{"compound": "triclinic C22H18Cu4I4N4S2", "space_group": "P-1", "method": "r²SCAN + SOC", "spin splitting of the valence band [meV]": 0.00, "coefficient α of the SOC-induced valence-band spin splitting [eV Å]": 0.00, "spin-orbit-induced spin splitting in the conduction band [meV]": 0.00, "conduction-band spin-splitting coefficient α [eV Å]": 0.00}
{"compound": "orthorhombic CoGeOSe", "space_group": "Pca2_1", "method": "r²SCAN", "minimum Ge–O interatomic distance [angstrom]": 1.90, "minimum Co–O interatomic distance [angstrom]": 1.94, "minimum Co–Se interatomic distance [angstrom]": 2.40}
{"compound": "BaRhSi3", "space_group": "I4mm", "method": "r²SCAN", "average interband ε₂ between 800 and 2500 nm": 50}
{"compound": "Ni2Al2Si", "space_group": "Pmmn", "method": "r²SCAN", "real permittivity ε′ at 633 nm": 1.1, "Im(ε) at 633 nm": 7.0}
{"compound": "hexagonal Al9FeLa", "space_group": "P6_3/mmc", "method": "r²SCAN", "11 component of the elastic stiffness tensor in Voigt notation [GPa]": 106, "12 component of the elastic stiffness tensor in Voigt notation [GPa]": 82.0, "13 component of the elastic stiffness tensor in Voigt notation [GPa]": 65.9, "33 component of the elastic stiffness tensor in Voigt notation [GPa]": 186, "44 component of the elastic stiffness tensor in Voigt notation [GPa]": 60.4}
{"compound": "ThNi2", "space_group": "P6/mmm", "method": "r²SCAN", "remark": "elastically unstable", "ρ_calc [g/cc]": 10.7}
{"compound": "rhombohedral AmAg3S3", "space_group": "R-3", "method": "r²SCAN", "worst-axis resistivity scaling figure of merit ρ0 × λ [×10⁻¹⁶ Ω m²]": 80.1, "degree of transport spin polarisation [%]": 100}
{"compound": "monoclinic Al2ZnAg8", "space_group": "C2/m", "method": "r²SCAN", "minimum Ag–Al interatomic distance [angstrom]": 2.73, "minimum Ag–Zn interatomic distance [angstrom]": 2.75}